DFT (PBEsol) run on ordered CuSe0.5Te0.5 (space group P-6m2, no. 187), +0.8% [0001] uniaxial strain finished: density of electronic states g(E) within roughly 0.2 eV on either side of the Fermi level = 0.543 states/eV per atom, ⟨v_F⟩ = 6.805 10⁵ m/s, total energy per atom referenced to zero strain = 0.261 meV/atom, σ_uniaxial (tensile > 0) = 0.498 GPa
DFT (PBEsol) run on ordered Hf0.5Ti0.5Se1.5Te0.5, 2D sheet, with the lattice vectors of HfZrSe3Te finished: nearest-neighbor distance averaged over all atoms = 2.621 Å, distance between the outermost atomic planes = 3.252 Å, ⟨d_NN⟩ (Ti site, 6-fold coordination) = 2.649 Å
DFT (PBEsol) run on MgNiSc4O8 (magnesium nickel scandium oxide) (space group F-43m, no. 216) finished: ΔE_f = -3.01 eV atom⁻¹
DFT (PBEsol) run on BiSbO4 (space group Cmmm, no. 65), biaxial ε_∥ = -1.6%, (001) plane finished: hole effective mass m_h* harmonically averaged over directions = 0.659 m0, total energy per atom referenced to zero strain = 6.390 meV/atom, mean in-plane stress σ_∥ (positive = tensile) = -4.286 GPa
r2SCAN meta-GGA run on K2Ni2Ge2O7 (space group P-31m, no. 162) finished: highest spin magnetic moment among all atomic sites = 1.700 μ_B
PET-MAD-S 1.6 (machine-learned potential) run on SnZrNb2S8 (tin zirconium niobium sulfide) (space group P3m1, no. 156) (remark: doubtful: it includes the strain energy of another functional's geometry) finished: ΔE_f = -1.14 eV atom⁻¹
DFT (PBE) run on SnSi3 (space group Fmm2), -1.5% biaxial strain in the (010) plane (remark: without LO-TO splitting) finished: maximum zone-center phonon frequency (no LO-TO splitting) = 476 cm⁻¹
DFT (PBEsol) run on Sr3AsBi (space group Pm-3m), at 4.5 GPa finished: atomic volume = 34.7 Å^3/atom
r2SCAN meta-GGA run on hcp Ag (space group P63/mmc, no. 194), biaxial ε_∥ = +2.4%, (10-10) plane (remark: doubtful) finished: total energy per atom referenced to zero strain = 9.185 meV/atom
DFT (PBE) run on wurtzite InAs (space group P63mc) finished: bulk modulus = 48 GPa; vs experiment: InAs (zincblende, F-43m): bulk modulus 60 GPa
DFT (PBE) run on BaPbZr2O6 (space group Pmm2) (remark: doubtful) finished: hole effective mass m_h* harmonically averaged over directions = 1.711 m0
DFT (PBE) run on intermetallic FePtPd2 (space group Fm-3m, no. 225), at p = 4 GPa finished: density of electronic states g(E) within roughly 0.2 eV on either side of the Fermi level = 0.756 states/eV per atom, ⟨v_F⟩ = 3.080 10⁵ m/s, spin polarisation of the electronic states near the Fermi level = -24.12 %, highest spin magnetic moment among all atomic sites = 3.332 μ_B
r2SCAN meta-GGA run on SbTaC2 (space group P63mc, no. 186) finished: atomic volume = 19.7 Å^3/atom
DFT (PBE) run on Na7CrP4 (sodium chromium phosphide) (space group Pmn21, no. 31) finished: cell length a = 8.799 Å, cell length b = 8.055 Å, c = 7.357 Å
r2SCAN meta-GGA run on In6NP3Sb2 (space group P3m1), -2.4% uniaxial strain along [1-100], other dimensions held finished: total energy per atom referenced to zero strain = 4.751 meV/atom, σ_uniaxial (tensile > 0) = -2.346 GPa
PET-OMat-S (machine-learned potential) run on Zr3Si3N8 (space group R3, no. 146) finished: polycrystalline shear modulus in the Voigt-Reuss-Hill approximation = 73.13 GPa, E_VRH = 188.3 GPa, elastic constant C11 = 212.1 GPa, elastic constant C12 = 87.69 GPa, elastic constant C13 = 104.5 GPa, elastic constant C33 = 352.0 GPa
DFT (PBEsol) run on ordered Zr0.5Ti0.5Si (space group Pmmm, no. 47) (remark: without LO-TO splitting) finished: maximum zone-center phonon frequency (no LO-TO splitting) = 374 cm⁻¹
SevenNet-0+D3(BJ) (machine-learned potential) run on ordered ScI1.5Br1.5 (space group R3, no. 146) (remark: without LO-TO splitting) finished: maximum zone-center phonon frequency (no LO-TO splitting) = 228 cm⁻¹
rev-vdW-DF2 run on B2O3 (space group R-3c), +3% biaxial strain in the (0001) plane finished: conduction-band effective mass = 0.62 m0
DFT-LDA run on δ1-MoN finished: density of electronic states g(E) within roughly 0.2 eV on either side of the Fermi level = 0.557 states/eV per atom, ⟨v_F⟩ = 6.149 10⁵ m/s
optB88-vdW run on 1T-MoTe2 (space group P-3m1, no. 164) finished: density of electronic states g(E) within roughly 0.2 eV on either side of the Fermi level = 0.387 states/eV per atom
PBE+D3(BJ) run on 4H-ZnS (space group P63mc, no. 186), P63mc symmetry prior to optimization finished: energy per atom referenced to the R3m structure = 0.38 meV/atom
DFT (PBEsol) run on Al4PAs3 (space group Cm) finished: cell length a = 14.75 Å, cell length b = 3.972 Å, c = 6.876 Å, D_calc = 3.389 g/cm3, nearest-neighbor distance averaged over all atoms = 2.417 Å, conventional unit cell angle β = 117.8 degrees
DFT (PBEsol) run on RbNaCO3 (space group P3m1, no. 156), -1% [0001] uniaxial strain finished: ⟨ε_⊥⟩ = 0.169 %